Calculated properties

crystal, space group, case, method, remark, result
reaction NbO2⁺(g) → NbO⁺(g) + O(g), -, -, ωB97M-V//ωB97X-D3(BJ), "not checked against measurements; unsure, as CCSD(T) disagrees", dissociation energy at 0 K 5.60 eV
"(Y, Mo) co-doped monoclinic ZrO2 (P21/c) with 12.5% Y and 6.25% Mo on the cation sites", -, "stress-free, one quasi-random Zr26Y4Mo2O64 cell", r2SCAN meta-GGA, -, mean static permittivity (at fixed strain) 21.7; lowest principal static permittivity (at fixed strain) 17.1; middle principal static permittivity (at fixed strain) 22.9; highest principal static permittivity (at fixed strain) 25.0
"amorphous mixed oxide of indium, gallium and zinc in the atomic proportions 1:2:1", -, "O atom (neighbours Ga at 1.89 Å (which has 4 O), In at 2.22 Å (5 O), In at 2.23 Å (5 O), In at 2.44 Å (6 O); 1.75 Å from the defect) at an O vacancy (charge +2; the missing O was bonded to 2 In and 1 Ga; nearest metals Ga at 2.0 Å, In at 2.0 Å, In at 2.9 Å, In at 3.4 Å and Ga at 3.5 Å)", r2SCAN meta-GGA, "not checked against measurements; a learned potential made the glass; includes a lasting rearrangement of the glass; without the cell's charged background, about 0.2 eV higher per unit of positive charge; with the core hole its sign may differ", initial-state O 1s binding-energy shift (relative to its element's mean in the defect-free film) 1.20 eV; initial-state O 1s binding-energy shift (relative to the same atom without the defect) 0.81 eV
beta-trisilicon tetranitride, P63/m, "carbon–hydrogen complex (C_Si–H_i), charge -1, Cs symmetry, atom: the defect's C, with 1 H and 3 N as neighbours", r2SCAN meta-GGA, "the defect has a further local mode, which wasn't calculated", "single-atom (Einstein) wavenumber (stiffest axis, with all other atoms held) 1100 cm-1; single-atom (Einstein) wavenumber (middle axis, with all other atoms held) 877 cm-1; single-atom (Einstein) wavenumber (softest axis, with all other atoms held) 716 cm-1"
amorphous SiO2 with 2.1 OSiMe3 and 2.1 OH per nm², -, "O atom (in O4Ru; bonded to Ru, and to C of the surface) of reacted RuO4 (turned into CH3O4Ru (with CH3 from the slab, on Si)), coverage 0.69 per nm²", PBEsol ΔSCF on r2SCAN+rVV10 geometries, "its lab check passed, but had no case like this; one small patch, and a learned potential made the glass; the surface is metastable, as it has a lower form; other products may be lower", "core-level O 1s binding energy (from the vacuum level of the adsorbate-free surface, calibrated to one measured line) 537.08 eV; core-level O 1s binding-energy shift (relative to the substrate's own line) -0.46 eV"
cluster of 6 Pt atoms on Pt(111), -, "lowest form found, unreacted with the surface", r2SCAN+rVV10, "this method missed its lab check; a larger cell may hold a lower, longer shape; the program warned about an electronic state", binding energy per atom against isolated adatoms (positive if bound) 0.56 eV; energy to detach one atom as an isolated adatom 1.07 eV; energy per atom relative to the bulk metal 0.70 eV; binding energy per atom against free atoms (positive if bound) 5.41 eV; energy to split into adsorbed clusters of 4 and 2 atoms 1.59 eV; energy to split into adsorbed clusters of 3 and 3 atoms 1.28 eV
MoOI3 on Si-terminated Mo3Si(110), -, -, r2SCAN+rVV10//rev-vdW-DF2, the same calculation in rev-vdW-DF2 missed its lab check, "adsorption energy (negative if bound) -4.29 eV; formation energy (against Mo(s), HI(g), H2O(g) and H2(g)) -5.11 eV"
amorphous In-Ga-Zn oxide (In:Ga:Zn = 1:3:2), -, "O atom (bonded to 2 Ga and 2 Zn at 1.90 to 2.06 Å), defect-free, quenched sample 1", LAK on r2SCAN geometries, such values missed their lab check; a learned potential made the glass, quadrupole coupling C_Q of ¹⁷O 3.27 MHz